Calculated properties

tetragonal MoTaN (001) (P4/nmm) by r2SCAN (remark: on (001), O next to Ta, H to N) => final-state energy for H₂O dissociation onto adjacent sites (r2SCAN) -0.41 eV
monoclinic Ni₃HfSi₂ (100) (C2/m) by r2SCAN (remark: on the second side of (100), nearest to Ni) => final-state energy for H₂O dissociation onto adjacent sites (r2SCAN) -2.52 eV
Ti3TaN (Pm-3m), (100) surface by r2SCAN (remark: on the TiTa side of (100), next to Ta and Ti) => final-state energy for H₂O dissociation onto adjacent sites (r2SCAN) -3.17 eV
Zr4PtGa (I422), (211) surface by r2SCAN (remark: on the ZrPt side of (211), O next to Zr, H to Pt and Zr) => final-state energy for H₂O dissociation onto adjacent sites (r2SCAN) -3.20 eV
Mn2Ga3 (P4/m), (121) surface by r2SCAN (remark: on (121), O next to Ga and Mn, H to Mn) => final-state energy for H₂O dissociation onto adjacent sites (r2SCAN) -0.61 eV
orthorhombic Nb₂TaB₄ (001) (Immm) by r2SCAN (remark: on (001), next to Nb) => final-state energy for H₂O dissociation onto adjacent sites (r2SCAN) -3.05 eV
Nb7B6C3 (Cmmm), (010) surface by r2SCAN (remark: on the second side of (010), O next to Nb, H to C) => final-state energy for H₂O dissociation onto adjacent sites (r2SCAN) -0.87 eV
tetragonal PdNi₂Hf₂ (201) (P4/mbm) by r2SCAN (remark: on (201), O next to Hf and Ni, H to Hf, Ni and Pd) => final-state energy for H₂O dissociation onto adjacent sites (r2SCAN) -2.41 eV
Heusler Zn₂AuAg (110) by r2SCAN (remark: on (110), O next to Zn, H to Au and Zn) => final-state energy for H₂O dissociation onto adjacent sites (r2SCAN) -0.36 eV
tetragonal Co₃Fe₂ (105) (I4/mmm) by r2SCAN (remark: on (105), nearest to Co and Fe) => final-state energy for H₂O dissociation onto adjacent sites (r2SCAN) -1.64 eV
MnNiAs (Pnma), (210) surface by r2SCAN (remark: on (210), next to Mn and Ni) => final-state energy for H₂O dissociation onto adjacent sites (r2SCAN) -0.28 eV
inverse perovskite InTi₃N (100) by r2SCAN (remark: on the Ti2N side of (100), next to Ti) => final-state energy for H₂O dissociation onto adjacent sites (r2SCAN) -2.28 eV
monoclinic Pt₇Ni₃ (112̄) (C2/m) by r2SCAN (remark: on (11−2), O next to Ni and Pt, H to Pt) => final-state energy for H₂O dissociation onto adjacent sites (r2SCAN) -0.52 eV
tetragonal IrCo₄ (121) (I4/m) by r2SCAN (remark: on (121), O next to Co, H to Ir) => final-state energy for H₂O dissociation onto adjacent sites (r2SCAN) -0.96 eV
monoclinic Pd₅B₂ (111̄) (C2/c) by r2SCAN (remark: on (11−1), O next to B and Pd, H to Pd) => final-state energy for H₂O dissociation onto adjacent sites (r2SCAN) -1.42 eV
monoclinic Pd₇Ni₅ (001) (C2/m) by r2SCAN (remark: on the second side of (001), next to Ni and Pd) => final-state energy for H₂O dissociation onto adjacent sites (r2SCAN) -0.70 eV